At the r2SCAN+rVV10 level, the reaction O-[C4H12NSi]* + Hf(OiPr)4 → O-Hf(OiPr)3* + [C4H12NSi]OiPr (Hf(OiPr)4 = tetraisopropoxohafnium) at a full inhibitor layer of bis(dimethylamino)dimethylsilane (bound by SiMe2(NMe2)2 + H* → SiC4H12N* + C2H7N; 2.1 per nm²), less one molecule per cell, on amorphous SiO$_{2}$ surface with an OH density of 4.1 nm⁻² (supercell area of 1.45 nm²) (remark: an unconfirmed saddle; one patch of a glass that a learned potential made; the reference layer relaxed to a lower form; the slab has a lower form) shows a shorter reacting Si-O distance at the transition state of 1.75 Å, a longer reacting Si-O distance at the transition state of 2.44 Å, a shorter reacting Hf-O distance at the transition state of 2.05 Å and a longer reacting Hf-O distance at the transition state of 2.56 Å.
At the DFT (PBEsol) level, the point defect $\mathrm{Au_{i}}$ in beta-silicon nitride (in the lowest-energy configuration along its migration path) (remark: not checked against measurements) shows a minimum eigenvalue of the elastic dipole tensor P(q = +1), electron chemical potential at the VBM (positive for a defect that expands the host) of 4.3 eV, an intermediate principal value of the elastic dipole tensor (positive = expansive) for charge state +1, Fermi level at the VBM of 7.6 eV and a highest elastic dipole principal value for the defect with charge +1, Fermi level at the top of the valence band (expansion positive) of 7.6 eV.
According to HSE06 (partly with r2SCAN force constants) + T-matrix and Boltzmann transport, the point defect $\mathrm{C_{Al}}$ in wurtzite aluminum nitride in P6$_{3}$mc, no. 186 (charge state -1, off-center C, free-carrier scattering neglected, defect concentration 1×10²⁰ cm⁻³, directionally averaged) (remark: the same calculation in r2SCAN missed its lab check on dopants that give free carriers; the defect's scattering is probably a little low) has a decrease in the lattice contribution to the thermal conductivity at room temperature of 48 % and a thermal resistivity increment ΔW (300 K) of 2.7 m K/kW.
At the HISS level, F on O's site in amorphous InGaZnO4 of low density (5.24 g/cm³) (at an O site originally bonded to Ga at 1.82 Å, Ga at 1.89 Å, Zn at 2.03 Å, Fermi level at the conduction band minimum, against ½F2 and ½O2) (remark: a learned potential made the glass; not checked against measurements; one site in one model) shows an E$_{f}$ (q = +1) of -0.39 eV.
At the hybrid DFT (HSE06) level, a stack of monoclinic ZrO2(001) on amorphous SiO2 (interface-2) (remark: one small model of the interface; this method missed its lab check) shows a valence band offset (VBM of monoclinic ZrO2 less that of amorphous SiO2) of 0.63 eV and a conduction band offset (CBM of amorphous SiO2 less that of monoclinic ZrO2) of 1.64 eV.
At the DD-RSH-CAM level, Ge on W's site in 2H-WSe2 in P63/mmc shows a nearest-neighbour Ge–Se distance, charge state -2 of 2.52 Å and an off-centre displacement of the Ge atom at charge -2 of 0.09 Å.
At the RPBE//r2SCAN+rVV10 level, the reaction C2H5* → H* + C2H4(g) (β-hydride elimination; the group's β H atom goes to a surface As atom that is bonded to its site) at two bonded surface atoms (Ga-C2H5 and bare As) on otherwise clean GaAs(110) (1.35 nm² cell) (remark: not checked against measurements) shows a reaction barrier of 1.63 eV, a reverse activation barrier measured from the adsorbed final state of 0.52 eV and an overall kinetic barrier for reaction and desorption (largest cumulative climb between any state and a later one) of 1.63 eV.
According to rev-vdW-DF2, the dissociation step *Ti(NH$_{2}$)Br$_{3}$ → *TiBr$_{3}$ + *NH$_{2}$ on the (100) facet of TiN terminated by both N and Ti (remark: this method puts whole depositions too far uphill) has a reaction energy relative to isolated adsorbed species, without coadsorbate interactions of 1.62 eV.
At the r2SCAN+rVV10 level, a shorted capacitor of polar (Pca21) ZrO2 (001) between C-ended TaC(111) electrodes (8 cation planes thick, rock-salt TaC strained to fit the film, abrupt single-domain model, polarization counted from cubic fluorite) (remark: not checked against measurements; an electrode reconstructed) shows a zero-field P$_{z}$ of the mid-film structure (cubic fluorite reference) of 60.1 μC/cm2, a mid-film electric displacement of 60.1 μC/cm2 and a through-thickness strain in the middle of the film relative to bulk strained to the same in-plane lattice of -0.8 %.
At the DFT (PBEsol) level, a lone W ad-atom on Ir(111) (remark: the same calculation in r2SCAN+rVV10 missed its lab check on metal adatoms) shows an energy of adsorption from the free atom (negative for stable adsorption) of -7.414 eV.
At the ωB97M-V/SMD//B3LYP-D4 level, the fifth intermediate in the aqueous cleavage of the Si-N bond of Si(NH2)2F-NHSiH3 (a cluster model of silicon nitride) by H3PO4 with H3O⁺ (3 further explicit waters, etchant at 1 mol/L, its parts already together, associative path; at this point: adduct) shows a Wiberg bond index of the Si–N bond to the leaving group of 0.47, an IAO charge on the central Si atom of 1.82 e and an IAO partial charge of the leaving nitrogen atom of -0.93 e.
At the rev-vdW-DF2 level, the reaction CH3CCH2* → CH2CCH2* + H* on Mo/N-terminated β-Mo2N(001) shows a r(C···H) of the scissile bond in the transition structure of 1.62 Å, an absolute value of the transition-state imaginary frequency, frozen slab of 825 cm⁻¹, a net QTAIM charge on the adsorbate in the transition state of -1.04 e and a change in forward activation energy on including zero-point energy of -0.11 eV.
At the B3LYP-D4/C-PCM level, transition state 2 of the aqueous-phase Si(OH)$_{3}$-NHSi(CH$_{3}$)$_{3}$ + HF reaction (Si–N scission, cluster model of SiCN) (3 further explicit waters, etchant at 1 mol/L, associative path; at this point: Si-N breaks) shows a d(Si–N) for the bond to the leaving group of 2.675 Å and an absolute value of the imaginary frequency of 84 cm⁻¹.
At the r2SCAN+rVV10 level, HfF4 adsorbed on bare Ru(0001) (coverage 0.99 per nm², intact) shows a shortest adsorbate–surface Hf–Ru distance of 2.64 Å, a shortest adsorbate–surface F–Ru distance of 2.19 Å and a largest adsorption-induced change in Hf-F bond length of 0.144 Å.
At the PBE0-D3(BJ)//ωB97X-D3(BJ) level, the gas-phase dissociative ionization e⁻ + TaF5(thf) → TaF4(thf)⁺ + F + 2 e⁻ (thf: tetrahydrofuran) (remark: not checked against measurements) shows a thermochemical reaction threshold ΔE(0 K) of 12.16 eV.
According to r2SCAN+rVV10, Bi atom adsorbed on the surface of a freestanding 1T-SnS$_{2}$ monolayer (remark: such values missed their lab check) has a (2+/+) level relative to the valence band maximum of 0.20 eV, a (2+/+) level's depth below the conduction band minimum of 1.75 eV and a vacuum-referenced (+2/+1) charge transition level of -6.91 eV.
At the r2SCAN+rVV10//rev-vdW-DF2 level, the dissociation step *Al(C$_{2}$H$_{5}$)I$_{2}$ → *AlI$_{2}$ + *C$_{2}$H$_{5}$ on the (111) facet of Al$_{3}$Sc terminated by both Al and Sc (remark: this method puts whole depositions too far uphill) shows a reaction energy relative to isolated adsorbed species, without coadsorbate interactions of 0.42 eV.
According to scalar-relativistic Hartree-Fock, an isolated neutral N–Rh atom pair (collision: head-on, energy: CM frame, electronic state: lowest found) (remark: not checked against measurements) has a distance of closest approach at 3 eV of 1.458 Å, a distance of closest approach at 10 eV of 1.211 Å, a distance of closest approach at 30 eV of 1.017 Å, a distance of closest approach at 100 eV of 0.811 Å, a distance of closest approach at 300 eV of 0.630 Å and a distance of closest approach at 1000 eV of 0.4272 Å.
At the B3LYP-D4/C-PCM level, the aqueous cleavage of the Si-N bond of Si(NHSiH3)(NH2)2-NHSiH3 (a cluster model of silicon nitride) by water (3 further explicit waters, in pure water, associative path) (remark: this method missed its lab check; ωB97M-V's Si-N barriers are far below those from measured etch rates) shows a free-energy increase ΔG at 25 °C between the two states identified by ωB97M-V as setting the barrier of 77.1 kJ/mol.
At the DFT-LDA level, the 4-formula-unit SrTiO$_{3}$ perovskite supercell with 1 Ba substituted for Sr ((001) film clamped to the lattice of SrMoO3, space group Pm, pseudocubic axes a ≤ b, single domain at 0 K and fixed strain) (remark: the same calculation in r2SCAN+rVV10 missed its lab check; for one orientation of the dopants; the cell is polar, so this may be a frozen ferroelectric's response; omits the quantum motion that keeps real SrTiO3 non-polar) shows a large-signal ε$_{r}$ (E ⊥ film plane, ±1 MV/cm) of 141, a P$_{ind}$ normal to the film (E = 1 MV/cm) of 12.39 μC/cm2 and an electrostatic energy density stored at 1 MV/cm along the film normal of 5.63 J/cm³.
At the rev-vdW-DF2//r2SCAN+rVV10 level, the reaction Ge2H6(g) → GeH3* + GeH3* (dissociative adsorption) at the two atoms of one dimer (bare Ge and bare Ge) on hydrogen-passivated (2×1) reconstruction of the silicon (001) surface, outside the reaction site (surface supercell of 2.36 nm²) (remark: not checked against measurements) shows an adsorption energy prior to reaction, negative for binding of -0.47 eV and an energy of reaction, from isolated reactants to product of -1.95 eV.
According to DFT (r2SCAN), the point defect $\mathrm{Co_{Hf}}$ in monoclinic hafnium oxide (total spin moment of 3 μB in the +2 charge state and 2 μB in the +1 charge state, with a metastable structure in the +1 charge state) (remark: the same atoms are lower as another defect; the spin is unsure; one charge would lose its carrier to a band; such energies were too low in their lab check) has an E$_{em}$ for electron capture at q = +2 (vertical, if radiative) of 4.14 eV.
At the r2SCAN+rVV10 level, Ni adatom on free-standing single-layer 1H-MoS$_{2}$ under 2% biaxial tensile strain, with one S vacancy in the top face and one in the bottom face as close as possible (at the saddle point for penetration through the sheet) (remark: the top is a crossing of two electronic states) shows a distance from the sheet's mid-plane of 0.42 Å, an electrons lost by Ni according to Bader charge analysis of -0.51 e, a nearest-neighbour Ni–Mo distance of 2.20 Å and a deformation energy, E$_{def}$, of the 2D sheet of 1.95 eV.
According to HSE06 on r2SCAN geometries, a Ga atom (bonded to 5 O; 3.70 Å from the defect) at an O vacancy holding one H (charge +1; as H on metal; the missing O was bonded to 2 In and 1 Ga; nearest metals Ga at 1.9 Å, In at 2.2 Å, In at 2.4 Å, Ga at 3.0 Å and Ga at 3.4 Å) in amorphous In-Ga-O with In:Ga = 1:2 (remark: such values missed their lab check; a learned potential made the glass) has a ⁷¹Ga NMR quadrupolar coupling parameter C_Q of 26.5 MHz.
According to r2SCAN ΔSCF on HSE06 geometries, an O atom (bonded to 2 Si at 1.62 Å with an angle of 152°; 2.0 Å from the defect's centre; 0.1 Å into the amorphous SiO2 from the interface) at a Si dangling bond (backed by two Si and one O) with added F (charge 0; 0.2 Å into the Si from the interface) in a stack of SiO$_{2}$/Si(001) stack (structure 3) (remark: atoms' shifts narrowly missed their lab check; one small model of the interface) has a change in the same atom's O 1s binding energy on introducing the defect of 0.21 eV.
According to r2SCAN+rVV10, the reaction Ru(tmm)(CO)3 → Ru(tmm)(CO)2* + CO (Ru(tmm)(CO)3 = tricarbonyl(trimethylenemethane)ruthenium) on hydroxylated m-ZrO$_{2}$($\bar{1}$11) slab carrying 4.5 bridging OH per nm² (supercell area of 1.33 nm²) has an atoms-in-molecules (AIM) charge of the reacting O atom at the transition state of -1.26 e, an atoms-in-molecules (AIM) charge of the reacting Ru atom at the transition state of 0.89 e and an atoms-in-molecules (AIM) charge of the reacting C atom at the transition state of 1.05 e.
At the DFT (r2SCAN) level, an O atom (bonded to 3 In and 1 Ga at 1.94 to 2.24 Å) in amorphous indium gallium zinc oxide with an atomic ratio of In:Ga:Zn = 3:2:1 (no defects, quench #2) (remark: such values missed their lab check; a learned potential made the glass) shows a nuclear quadrupole coupling constant C_Q of ¹⁷O of 2.27 MHz and an asymmetry parameter η of the electric field gradient tensor of 0.67.
At the DFT (PBEsol) level, w-Al$_{0.75}$Sc$_{0.25}$N:Lu with Lu at 2.08% of cation sites (stress-free, Al$_{35}$Sc$_{12}$LuN$_{48}$ SQS supercell, one configuration) (remark: the same calculation in r2SCAN+rVV10 missed its lab check) shows a thickness-mode electromechanical coupling coefficient kt² of 18.0 %.
According to dielectric-dependent range-separated hybrid r2SCAN, an adatom of Se on the Se face on free-standing monolayer WSSe (Janus 2H) has a most stable charge state for E$_{F}$ at midgap of 0.00 e, an upper limit of the stable charge-state range of 0.00 e and a q$_{min}$ (stable charge states) of -1 e.
According to r2SCAN+rVV10, B-doped layered hexagonal Al$_{0.67}$Sc$_{0.33}$N (16.7% of cation sites, layers held flat) (lattice-matched in plane to wurtzite (0001), biaxially strained by 0%, one SQS supercell (Al$_{24}$Sc$_{16}$B$_{8}$N$_{48}$)) (remark: the same calculation in HSE06 missed its lab check) has a calculated bandgap energy (counting any defect levels) of 1.7 eV.
According to r2SCAN-D4/SMD//B3LYP-D4 with no outer waters, the substitution equilibrium [Ge(OH)$_{6}$]²⁻ + C$_{6}$H$_{6}$O$_{2}$ ⇄ [Ge(C$_{6}$H$_{4}$O$_{2}$)(OH)$_{4}$]²⁻ + 2 H$_{2}$O in aqueous medium (ligand, in any protonation state: catecholate) (remark: not checked against measurements, and ωB97M-V/SMD's mean absolute error on binding constants is 8.1 log units) has a log K$_{eq}$ at 25 °C of 13.8.
According to PBE0-D3(BJ), the gas-phase reaction InH2(NEtMe) → InH3 + MeN=CHMe (remark: not checked against measurements) has an enthalpy of reaction at 298 K of 98.4 kJ/mol and a ΔrS(298 K, 1 bar) of 153 J/(mol K).